Within r2SCAN meta-GGA, BaMgPd2Zn2 [P-3m1] is found to have an E_f of -0.5 eV/atom.